Within optB88-vdW//rev-vdW-DF2, the reaction Ru(EtCp)(dmpd)* → Ru(dmpd)* + (EtCp)* on Ru(0001) precovered with 1.3 (EtCp) per nm² (1.59 nm² cell, dmpd: 2,4-dimethylpentadienyl) (remark: the same calculation in rev-vdW-DF2 missed its lab check on clean surfaces' barriers; DFT didn't follow the whole path; the saddle is mainly another motion than the bond's breaking) is found to have an activation energy from the adsorbed reactant of 1.19 eV.